Simulation summary

Calculations on Ni6NbSc (space group P63/mmc) with DFT-r2SCAN yield a bulk modulus K of 197 GPa.
With r2SCAN+rVV10, we obtain for Ni6Sc3Ge2 (space group Im-3m) a bulk modulus K of 143 GPa.
Calculations on L12 AgPt3 with r2SCAN+rVV10 yield a bulk modulus K of 236 GPa.
Calculations on TbNaO2 (space group I41/amd) with DFT-r2SCAN yield a bulk modulus K of 107 GPa.
With DFT-r2SCAN, we obtain for Ir5Y6 (space group Immm) a bulk modulus K of 117 GPa.
Calculations on BaCaHgTe3 (space group Cmcm) with r2SCAN+rVV10 yield a bulk modulus K of 31 GPa.
With r2SCAN+rVV10, we obtain for GaMg2CuSe4 (space group Pmn21) a bulk modulus K of 59 GPa.
Calculations on Mg4Bi2O9 (space group P-3c1) with r2SCAN+rVV10 yield a bulk modulus K of 144 GPa.
With DFT-r2SCAN, we obtain for Al16Ti16Hf15Y (space group P-3m1) a bulk modulus K of 109 GPa.
Calculations on CuCdF4 (space group I4/mcm) with r2SCAN+U+rVV10 yield a bulk modulus K of 109 GPa.
With DFT-r2SCAN, we obtain for Hg3Pd2Tm3 (space group P-62m) a bulk modulus K of 87 GPa.
With r2SCAN+rVV10, we obtain for CdMgTeS (space group P3m1) a bulk modulus K of 47 GPa.